Q: What does DFT (r2SCAN) give for an ordered alloy with Sn on 1 of 16 Si sites in Si [Fd-3m] (F-43m Si15Sn cell, zero net charge, (111)[11-2] shear deformation with all other strains free to relax)?
A: The shear stress (true) at 1.4% applied shear strain is 0.78 GPa, the shear stress (true) at 3.5% applied shear strain is 1.88 GPa, the shear stress (true) at 7% applied shear strain is 3.55 GPa, the shear stress (true) at 10.5% applied shear strain is 4.90 GPa, the shear stress (true) at 14% applied shear strain is 5.98 GPa and the shear stress (true) at 17.5% applied shear strain is 6.73 GPa.